Calculations on ScOBr on Cu2WS4 with r²SCAN+rVV10 with HSE06 band edges (remark: this method failed a lab check: barrier for holes) yield a hole barrier from the lower sheet into the upper of 1.73 eV.

Calculations on MoSeS/Bi2Te3 bilayer with r²SCAN+rVV10 with HSE06 band edges (remark: this method failed a lab check: barrier for holes) yield a hole barrier from the lower sheet into the upper of 0.611 eV.

With r²SCAN+rVV10 with HSE06 band edges, we obtain for PtTe2/In2Se3-tet bilayer (remark: this method failed a lab check: barrier for holes) a hole barrier from the lower sheet into the upper of -0.902 eV.

Calculations on HfSSe/PtSSe bilayer with r²SCAN+rVV10 with HSE06 band edges (remark: this method failed a lab check: barrier for holes) yield a hole barrier from the lower sheet into the upper of 0.159 eV.

With r²SCAN+rVV10 with HSE06 band edges, we obtain for Mo0.25W0.75S2/WS2 bilayer (remark: this method failed a lab check: barrier for holes) a hole barrier from the lower sheet into the upper of 0.104 eV.

With r²SCAN+rVV10 with HSE06 band edges, we obtain for PtTeS/MoO3 bilayer (remark: unreliable, as it has next to no gap; this method failed a lab check: barrier for holes) a hole barrier from the lower sheet into the upper of -2.66 eV.

With r²SCAN+rVV10 with HSE06 band edges, we obtain for Bi2Se3/MoTe2 bilayer (remark: unreliable, as it has next to no gap; this method failed a lab check: barrier for holes) a hole barrier from the lower sheet into the upper of 1.12 eV.

With r²SCAN+rVV10 with HSE06 band edges, we obtain for MoS2 on BiClTe (remark: this method failed a lab check: barrier for holes) a hole barrier from the lower sheet into the upper of 0.246 eV.

With r²SCAN+rVV10 with HSE06 band edges, we obtain for BiClTe/TeO2 bilayer (remark: this method failed a lab check: barrier for holes) a hole barrier from the lower sheet into the upper of -0.669 eV.

Calculations on InOBr/Cu2WS4 bilayer with r²SCAN+rVV10 with HSE06 band edges (remark: this method failed a lab check: barrier for holes) yield a hole barrier from the lower sheet into the upper of 1.60 eV.

Calculations on SrFI on SiH with r²SCAN+rVV10 with HSE06 band edges (remark: this method failed a lab check: barrier for holes) yield a hole barrier from the lower sheet into the upper of 1.65 eV.

Calculations on Mo0.5W0.5Se2/WSeS bilayer with r²SCAN+rVV10 with HSE06 band edges (remark: this method failed a lab check: barrier for holes) yield a hole barrier from the lower sheet into the upper of -0.451 eV.